Simulation summary

| formula | space group | system | functional | remark | result |
|---|---|---|---|---|---|
| SrY₂F₈ | #12 | - | DFT-LDA | - | hole conductivity effective mass (directional harmonic mean) 3.800 m_0 |
| Sc₅S₆ | #12 | (010) surface plane, thickness t = 10.9 Å | HSE | doubtful: it includes the strain energy of another functional's geometry | γ_surf 1.5 J/m² |
| Ti₂ZrMoC₄ | #160 | point defect Lu_Zr, site fraction 1/4 | AM05 | - | density of states within about 0.4 eV of the Fermi energy 0.281 states/eV per atom |
| Zr₈Cu₂FeNi | #89 | - | EAM (force field) | - | bulk modulus K 120 GPa |
| Ru₂AuAl₃ | #123 | (110) surface plane, thickness t = 8.7 Å | HSE | - | calculated energy gap 0.0 eV |
| Na₄AlGa₃P₄H₄ | #8 | - | GGA-PBEsol | - | hole conductivity effective mass (directional harmonic mean) 0.339 m_0; energy of mixing ΔE_mix (reference states: NaAlPH and NaGaPH, both in space group P63mc) 0.915 meV/atom |
| V3W | Fm-3m | (110) surface, 10.6 Å film | r2SCAN-L | - | vacuum work function 4.8 eV |
| SrHOI | #12 | - | vdW-DF-cx | - | bulk modulus K 25 GPa |
| Mg₉Si₅ | #176 | point defect Li_Mg (4-fold site), site fraction 1/18 | r²SCAN | - | unit-cell parameter a 7.165 Å; c-axis lattice parameter 12.12 Å; mean distance between the dopant and its 4 nearest neighbours 2.740 Å; relative variation of the volume per atom -0.780 % |
| Mg₃Zn₂Sn | #123 | point defect Mg_Sn⁰, 54-atom cell, chemical potentials of the pure elements | HSE | doubtful: it includes the strain energy of another functional's geometry | E_f 0.1 eV |
| Sr₂Y₂O₅ | #12 | - | r²SCAN | - | V/N 16 Å³ per atom |
| Ta₃NbC₂N₂ | #187 | - | N12 | - | density of states within about 0.2 eV of the Fermi energy 0.542 states/eV per atom |